With ωB97M-V//ωB97X-D3(BJ), we obtain for the gas-phase dissociative electron attachment e⁻ + Mg(SiMe3)Cl → Mg(SiMe3)⁻ + Cl (remark: not checked against measurements) a thermochemical onset at 0 K of 3.99 eV.
With CCSD(T)//ωB97X-D3(BJ), we obtain for the gas-phase dissociative ionization e⁻ + GaMe(NEt2) → GaMe⁺ + NEt2 + 2 e⁻ (remark: not checked against measurements) a thermochemical onset at 0 K of 9.48 eV.
With r2SCAN-D4//ωB97X-D3(BJ), we obtain for the gas-phase dissociative electron attachment e⁻ + TeMe(OtBu) → TeMe + OtBu⁻ (remark: not checked against measurements) a thermochemical onset at 0 K of 0.32 eV.
Calculations on Pd(NH2)(CH3COCHCOCH3) + e⁻ → Pd(NH2) + [CH3COCHCOCH3]⁺ (rearranged) + 2 e⁻, gas phase (acac: acetylacetonato) with ωB97M-V//ωB97X-D3(BJ) (remark: not checked against measurements) yield a thermochemical onset at 0 K of 11.04 eV.
Calculations on the gas-phase dissociative ionization e⁻ + IrCp(NCMe) → Ir(NCMe)⁺ + Cp + 2 e⁻ (NCMe: acetonitrile) with ωB97M-V//ωB97X-D3(BJ) (remark: not checked against measurements) yield a thermochemical onset at 0 K of 11.37 eV.
With r2SCAN-D4//ωB97X-D3(BJ), we obtain for the gas-phase ion-pair formation e⁻ + YCl3(PMe3) → YCl2(PMe3)⁺ + Cl⁻ + e⁻ (remark: not checked against measurements) a thermochemical onset at 0 K of 7.36 eV.
With CCSD(T)//ωB97X-D3(BJ), we obtain for the gas-phase dissociative electron attachment e⁻ + Ta(NEt)Cl3 → TaCl3 + NEt⁻ (remark: not checked against measurements; a ground state's spin is unsure; spin-contaminated) a thermochemical onset at 0 K of 6.09 eV.
Calculations on the gas-phase ion-pair formation e⁻ + SeMe(NiPr2) → SeMe⁻ + NiPr2⁺ (rearranged) + e⁻ with ωB97M-V//ωB97X-D3(BJ) (remark: not checked against measurements) yield a thermochemical onset at 0 K of 4.88 eV.
With B2GP-PLYP-D3(BJ)//ωB97X-D3(BJ), we obtain for the gas-phase dissociative ionization e⁻ + NbCl4(NEtMe) → NbCl3(NEtMe) + Cl⁺ + 2 e⁻ (remark: not checked against measurements) a thermochemical onset at 0 K of 16.07 eV.
Calculations on the gas-phase dissociative ionization e⁻ + Pd(OH)(dmap) → Pd(OH) + dmap⁺ (rearranged) + 2 e⁻ (dmap: 1-dimethylamino-2-propoxo) with r2SCAN-D4//ωB97X-D3(BJ) (remark: not checked against measurements) yield a thermochemical onset at 0 K of 7.78 eV.
Calculations on the gas-phase dissociative electron attachment e⁻ + SbH2(OSiMe3) → SbH2 + OSiMe3⁻ with ωB97M-V//ωB97X-D3(BJ) (remark: not checked against measurements) yield a thermochemical onset at 0 K of 0.48 eV.
With CCSD(T)//ωB97X-D3(BJ), we obtain for the gas-phase ion-pair formation e⁻ + Al(EtCp)Me → Al(EtCp)⁺ + CH3⁻ + e⁻ (remark: not checked against measurements) a thermochemical onset at 0 K of 8.42 eV.